At the r2SCAN level, an O atom (bonded to 4 In; 2.70 Å from the defect) at an O vacancy (charge +2; the missing O was bonded to 3 In and 1 Zn; nearest metals Zn at 2.1 Å, In at 2.2 Å, In at 2.8 Å, In at 2.9 Å and Ga at 3.1 Å) in amorphous InGaZnO_x (In/Ga/Zn molar ratio 2/1/1) (remark: not checked against measurements; a learned potential made the glass; includes a lasting rearrangement of the glass; without the cell's charged background, about 0.2 eV higher per unit of positive charge; with the core hole its sign may differ) shows an O 1s BE shift (initial state only) vs. mean O BE of the defect-free film of 0.20 eV and an initial-state O 1s core-level binding energy shift relative to the same atom in the defect-free structure of 0.31 eV.
According to r2SCAN, an O atom (bonded to 4 In; 3.35 Å from the defect) at interstitial H (charge -1; as H on metal; nearest metals In at 1.9 Å, In at 1.9 Å, In at 3.0 Å, In at 3.1 Å and In at 3.4 Å) in amorphous indium zinc oxide with an atomic In:Zn ratio of 2:1 (remark: not checked against measurements; a learned potential made the glass; the structure isn't a minimum in HSE06; usually not the lowest form at this charge; without the cell's charged background, about 0.2 eV higher per unit of positive charge; with the core hole its sign may differ) has an O 1s BE shift (initial state only) vs. mean O BE of the defect-free film of -0.53 eV and an initial-state O 1s core-level binding energy shift relative to the same atom in the defect-free structure of -0.05 eV.
According to r2SCAN, an O atom (bonded to 2 In and 1 Ga; 2.86 Å from the defect) at an O vacancy holding one H (charge +1; as H on metal; the missing O was bonded to 3 In and 1 Zn; nearest metals Zn at 2.0 Å, In at 2.2 Å, In at 2.5 Å, In at 2.5 Å and In at 3.6 Å) in amorphous In-Ga-Zn oxide (In:Ga:Zn = 3:1:2) (remark: not checked against measurements; a learned potential made the glass; without the cell's charged background, about 0.2 eV higher per unit of positive charge; with the core hole its sign may differ) has an O 1s BE shift (initial state only) vs. mean O BE of the defect-free film of -0.31 eV and an initial-state O 1s core-level binding energy shift relative to the same atom in the defect-free structure of 0.30 eV.
At the r2SCAN level, an O atom (neighbours In at 2.15 Å (which has 5 O), In at 2.16 Å (4 O), In at 2.23 Å (5 O), In at 2.30 Å (7 O); 2.69 Å from the defect) at an O vacancy holding two H (charge 0; as two H on metals; the missing O was bonded to 4 In; nearest metals In at 2.1 Å, In at 2.4 Å, In at 2.7 Å, In at 2.8 Å and In at 3.5 Å) in amorphous In2O3 (remark: not checked against measurements; a learned potential made the glass; includes a lasting rearrangement of the glass; with the core hole its sign may differ) shows an O 1s BE shift (initial state only) vs. mean O BE of the defect-free film of 0.33 eV and an initial-state O 1s core-level binding energy shift relative to the same atom in the defect-free structure of 0.26 eV.
According to r2SCAN, an O atom (bonded to 1 In, 1 Ga and 2 Zn; 3.05 Å from the defect) at an O vacancy (charge +2; the missing O was bonded to 1 In, 1 Ga and 1 Zn; nearest metals Zn at 2.4 Å, In at 2.5 Å, Ga at 2.8 Å, Zn at 3.1 Å and Zn at 3.3 Å) in amorphous InGaZnO_x (In/Ga/Zn molar ratio 1/3/2) (remark: not checked against measurements; a learned potential made the glass; without the cell's charged background, about 0.2 eV higher per unit of positive charge; with the core hole its sign may differ) has an O 1s BE shift (initial state only) vs. mean O BE of the defect-free film of 0.30 eV and an initial-state O 1s core-level binding energy shift relative to the same atom in the defect-free structure of -0.15 eV.
According to r2SCAN, an O atom (bonded to 1 In, 1 Ga and 2 Zn; 3.12 Å from the defect) at an O vacancy holding one H (charge +1; as H on metal; the missing O was bonded to 3 In; nearest metals In at 2.0 Å, In at 2.1 Å, In at 2.3 Å, Zn at 3.1 Å and In at 3.1 Å) in glassy InGaZnO4 (remark: not checked against measurements; a learned potential made the glass; without the cell's charged background, about 0.2 eV higher per unit of positive charge; with the core hole its sign may differ) has an O 1s BE shift (initial state only) vs. mean O BE of the defect-free film of 0.77 eV and an initial-state O 1s core-level binding energy shift relative to the same atom in the defect-free structure of -0.13 eV.
At the r2SCAN level, an O atom (bonded to 3 In; 3.13 Å from the defect) at an O vacancy holding one H (charge +1; as H on metal; the missing O was bonded to 4 In; nearest metals In at 2.2 Å, In at 2.2 Å, In at 2.3 Å, In at 2.3 Å and In at 3.4 Å) in amorphous InGaZnO_x (In/Ga/Zn molar ratio 10/1/1) (remark: not checked against measurements; a learned potential made the glass; without the cell's charged background, about 0.2 eV higher per unit of positive charge; with the core hole its sign may differ) shows an O 1s BE shift (initial state only) vs. mean O BE of the defect-free film of -0.05 eV and an initial-state O 1s core-level binding energy shift relative to the same atom in the defect-free structure of 0.10 eV.
According to r2SCAN, an O atom (bonded to 1 In and 3 Zn; 2.71 Å from the defect) at an O vacancy holding two H (charge +2; as one H on metal and a hydroxyl; the missing O was bonded to 2 In and 2 Zn; nearest metals Zn at 1.8 Å, Zn at 2.3 Å, In at 2.5 Å, In at 2.6 Å and Zn at 2.8 Å) in amorphous In-Zn oxide (In:Zn = 1:3) (remark: not checked against measurements; a learned potential made the glass; without the cell's charged background, about 0.2 eV higher per unit of positive charge; with the core hole its sign may differ) has an O 1s BE shift (initial state only) vs. mean O BE of the defect-free film of 0.20 eV and an initial-state O 1s core-level binding energy shift relative to the same atom in the defect-free structure of 0.07 eV.
At the r2SCAN level, an O atom (bonded to 2 Ga and 1 Zn; to 2 Ga and 2 Zn without the defect; 3.55 Å from the defect) at an O vacancy holding one H (charge -1; as H on metal; the missing O was bonded to 1 In, 2 Ga and 1 Zn; nearest metals Ga at 1.6 Å, In at 1.8 Å, Ga at 2.1 Å, Zn at 2.6 Å and Zn at 3.6 Å) in amorphous InGaZnO_x (In/Ga/Zn molar ratio 1/2/1) (remark: not checked against measurements; a learned potential made the glass; metals trap two of the electrons, and in HSE06 such forms are almost never as stable as charge +1; without the cell's charged background, about 0.2 eV higher per unit of positive charge; with the core hole its sign may differ) shows an O 1s BE shift (initial state only) vs. mean O BE of the defect-free film of -0.19 eV and an initial-state O 1s core-level binding energy shift relative to the same atom in the defect-free structure of -0.20 eV.
At the r2SCAN level, an O atom (bonded to 1 In and 3 Zn; 3.42 Å from the defect) at an O vacancy (charge 0; the missing O was bonded to 1 In, 1 Ga and 2 Zn; nearest metals Ga at 1.7 Å, Zn at 1.7 Å, Zn at 1.9 Å, In at 2.8 Å and Ga at 3.5 Å) in amorphous In-Ga-Zn oxide (In:Ga:Zn = 1:3:6) (remark: not checked against measurements; a learned potential made the glass; with the core hole its sign may differ) shows an O 1s BE shift (initial state only) vs. mean O BE of the defect-free film of 0.57 eV and an initial-state O 1s core-level binding energy shift relative to the same atom in the defect-free structure of 0.11 eV.
According to r2SCAN, an O atom (bonded to 3 In and 1 Zn; 3.12 Å from the defect) at an O vacancy (charge 0; the missing O was bonded to 4 In; nearest metals In at 1.6 Å, In at 2.0 Å, In at 2.2 Å, In at 2.6 Å and Ga at 3.7 Å) in amorphous In-Ga-Zn oxide (In:Ga:Zn = 4:1:1) (remark: not checked against measurements; a learned potential made the glass; it may ionize in a larger cell; with the core hole its sign may differ) has an O 1s BE shift (initial state only) vs. mean O BE of the defect-free film of 0.08 eV and an initial-state O 1s core-level binding energy shift relative to the same atom in the defect-free structure of 0.16 eV.
According to r2SCAN, an O atom (bonded to 2 In and 2 Zn; 3.67 Å from the defect) at interstitial H (charge -1; as a hydroxyl; nearest metals Zn at 2.1 Å, In at 2.4 Å, Zn at 2.5 Å, Zn at 2.6 Å and Zn at 2.9 Å) in amorphous In-Ga-Zn oxide (In:Ga:Zn = 5:1:6) (remark: not checked against measurements; a learned potential made the glass; the structure isn't a minimum in HSE06; it may ionize in a larger cell; metals trap two of the electrons, and in HSE06 such forms are almost never as stable as charge +1; includes a lasting rearrangement of the glass; without the cell's charged background, about 0.2 eV higher per unit of positive charge; with the core hole its sign may differ) has an O 1s BE shift (initial state only) vs. mean O BE of the defect-free film of 0.11 eV and an initial-state O 1s core-level binding energy shift relative to the same atom in the defect-free structure of 0.06 eV.
At the r2SCAN level, an O atom (bonded to 1 In, 1 Ga and 2 Zn; 3.09 Å from the defect) at interstitial H (charge -1; as a hydroxyl; nearest metals Ga at 2.3 Å, Zn at 2.5 Å, Zn at 2.5 Å, Zn at 2.5 Å and Ga at 2.6 Å) in amorphous InGaZnO_x (In/Ga/Zn molar ratio 4/2/3) (remark: not checked against measurements; a learned potential made the glass; it may ionize in a larger cell; metals trap two of the electrons, and in HSE06 such forms are almost never as stable as charge +1; without the cell's charged background, about 0.2 eV higher per unit of positive charge; with the core hole its sign may differ) shows an O 1s BE shift (initial state only) vs. mean O BE of the defect-free film of 0.17 eV and an initial-state O 1s core-level binding energy shift relative to the same atom in the defect-free structure of 0.29 eV.
According to r2SCAN, an O atom (bonded to 2 In and 1 Ga; 2.70 Å from the defect) at an O vacancy holding one H (charge +1; as H on metal; the missing O was bonded to 2 In and 2 Zn; nearest metals In at 1.9 Å, Zn at 1.9 Å, In at 2.4 Å, Zn at 2.4 Å and Zn at 3.7 Å) in amorphous InGaZnO_x (In/Ga/Zn molar ratio 2/1/3) (remark: not checked against measurements; a learned potential made the glass; without the cell's charged background, about 0.2 eV higher per unit of positive charge; with the core hole its sign may differ) has an O 1s BE shift (initial state only) vs. mean O BE of the defect-free film of -0.34 eV and an initial-state O 1s core-level binding energy shift relative to the same atom in the defect-free structure of -0.06 eV.
According to r2SCAN, an O atom (bonded to 4 In; 3.10 Å from the defect) at interstitial H (charge -1; as H on metal; nearest metals Ga at 1.5 Å, Ga at 3.0 Å, In at 3.0 Å, Ga at 3.1 Å and Ga at 3.2 Å) in amorphous In-Ga oxide (In:Ga = 3:1) (remark: not checked against measurements; a learned potential made the glass; usually not the lowest form at this charge; without the cell's charged background, about 0.2 eV higher per unit of positive charge; with the core hole its sign may differ) has an O 1s BE shift (initial state only) vs. mean O BE of the defect-free film of 0.39 eV and an initial-state O 1s core-level binding energy shift relative to the same atom in the defect-free structure of 0.02 eV.
According to r2SCAN, an O atom (bonded to 3 Ga; 3.95 Å from the defect) at interstitial H (charge -1; as a hydroxyl; nearest metals Zn at 2.4 Å, In at 2.5 Å, In at 2.5 Å, In at 2.6 Å and In at 2.9 Å) in amorphous InGaZnO_x (In/Ga/Zn molar ratio 2/3/1) (remark: not checked against measurements; a learned potential made the glass; metals trap two of the electrons, and in HSE06 such forms are almost never as stable as charge +1; includes a lasting rearrangement of the glass; without the cell's charged background, about 0.2 eV higher per unit of positive charge; with the core hole its sign may differ) has an O 1s BE shift (initial state only) vs. mean O BE of the defect-free film of 0.72 eV and an initial-state O 1s core-level binding energy shift relative to the same atom in the defect-free structure of -0.07 eV.